DFT results

crystal	space group	theory	largest atomic moment [μB]	magnetisation [T]	lead of parallel spins over the best other order [meV per magnetic atom]
FeIn(BO3)2	R-3	r2SCAN+U	4.08	0.00	-7